When the neutral V_Cu defect in Ba2NdCu3O6 (space group P4/mmm, no. 123) (site 2h at 0.5 0.5 0.14, Cu-rich) is calculated with r²SCAN, the formation energy is 1.47 eV.
We ran r²SCAN on the neutral V_C defect in Si2(CN2)N2 (space group Aea2, no. 41) (C-rich) and found that its formation energy is 4.26 eV.
When the neutral V_Mo defect in tetragonal pentamolybdenum trisilicide (space group I4/mcm, no. 140) (site 4b at 0 0.5 0.25, Mo-rich) is calculated with r²SCAN, the formation energy is 1.29 eV.
When the neutral V_Rh defect in Ta2NbRh9 (space group P4/mmm, no. 123) (site 1c at 0.5 0.5 0, Rh-rich) is calculated with r²SCAN, the formation energy is 2.86 eV.